Computed values

We ran our DFT code (PBE) on Pt/Ru(0001), 180 °C, 10000 Pa and found that its lowest exchange energy with the second layer is 0.61 eV, its barrier of O + H is 0.67 eV, its barrier of OH + H is 0.28 eV and its log10 of the cleaning time in seconds is -5.16.

When the Ir3Pt overlayer on Ru-covered Rh(111) (strain +1%) is calculated with VASP (RPBE), the lowest exchange energy with the second layer is 0.10 eV, the height of OH above the scaling line is 0.05 eV, the overpotential of oxygen reduction is 0.963 V and the dissolution potential is 1.27 V.

When the Pd/Pt/Au(111) surface strained by +2% and held at 50 °C is calculated with RPBE, the lowest exchange energy with the second layer is -0.05 eV and the CO adsorption energy is -1.82 eV.

We ran RPBE on Os/Ni/Rh(111), 85 °C, 10000 Pa and found that its lowest exchange energy with the second layer is -0.24 eV, its barrier of O + H is 1.59 eV and its barrier of OH + H is 0.92 eV.

We ran VASP (RPBE) on the Ir3Pt overlayer on Ru-covered Pd(111) (strain +1%) and found that its lowest exchange energy with the second layer is -0.01 eV, its height of OH above the scaling line is -0.06 eV, its overpotential of oxygen reduction is 1.18 V and its dissolution potential is 1.28 V.

We ran RPBE on Ir3Au/Ru(0001) at −1% strain, 170 °C, 10000 Pa and found that its lowest exchange energy with the second layer is 0.19 eV and its barrier of O + H is 1.32 eV.

When −1% strained Cu(111) at 10000 Pa and 165 °C is calculated with VASP (RPBE), the lowest exchange energy with the second layer is 0.00 eV, the barrier of O + H is 1.04 eV, the barrier of OH + H is 0.84 eV and the log10 of the cleaning time in seconds is 0.20.

We ran VASP (RPBE) on Ru(0001) with a top layer of Pt3Pd (temp. 60 °C, pressure 2000 Pa) and found that its lowest exchange energy with the second layer is 0.81 eV, its barrier of O + H is 1.00 eV, its barrier of OH + H is 0.65 eV and its log10 of the cleaning time in seconds is 2.18.